{"formula": "Au2Pt7", "sg": "P-31m, no. 162", "xc": "rMS-RPBEl", "volume [Å³ per atom]": 15}
{"formula": "Mn2Cl2BrI", "sg": "Cm, no. 8", "case": "up-up-down magnetic order", "xc": "HSE06", "magnetic moment [μB/atom]": 0.6}